Simulation summary

PBEsol predicts that the (11$\bar{2}$0) surface of trigonal Cu$_{4}$NaS$_{4}$ (P$\bar{3}$m1) (3.8 Å film) has a density of states within about 0.2 eV of the Fermi level of 0.279 states/eV per atom.
SG4 gives Mg substituting for In in hexagonal InCu$_{3}$ (P6$_{3}$/mmc) (1 in 6) a substitution energy of -0.04 eV.
HSE06 predicts that the (0 0 1) surface of monoclinic PbLiCsSe$_{2}$ (C2/m) (9.8 Å film) has a surface energy of 0.11 J/m².
PBEsol predicts that tetragonal Co$_{4}$ZrP$_{2}$ (P4$_{2}$/mnm) has an energy of formation of -0.86 eV per atom.
MS-PBEl predicts that the (1 1 0) surface of cubic InNbTi$_{2}$ (Fm$\bar{3}$m) (4.6 Å film) has a work function of 4.19 eV.
PBEsol predicts that cubic AlRhRuTi (F$\bar{4}$3m) (remark: without LO-TO splitting) has a top optical phonon of 324 cm⁻¹.
PBEsol predicts that Al substituting for Ni (site 5 of 6) in trigonal Ni$_{6}$Pt$_{3}$Co$_{5}$ (P3m1) (16.7% Al) has a density of states within about 0.4 eV of the Fermi level of 1.246 states/eV per atom, a spin polarisation near the Fermi level of -59.70 %, a net spin moment of the cell of 11.77 μB and a largest spin moment on one atom of 1.844 μB.
rev-vdW-DF2 predicts that a neutral interstitial H atom in monoclinic Pd$_{2}$CsF$_{5}$ (C2/c) (32-atom cell, from the pure elements) (remark: doubtful: it includes the strain energy of another functional's geometry) has a defect formation energy of -0.35 eV.